GGA-PBEsol run on zircon-type hafnium silicate finished: depth of the self-trapped electron's level by the polaron equations = 1.20 eV, largest move of an atom round the self-trapped electron = 0.08 Å, root-mean-square radius of the self-trapped electron = 2.1 Å, electron self-trapping energy by the polaron equations = 0.44 eV, depth of the self-trapped hole's level by the polaron equations = 1.57 eV, largest move of an atom round the self-trapped hole = 0.14 Å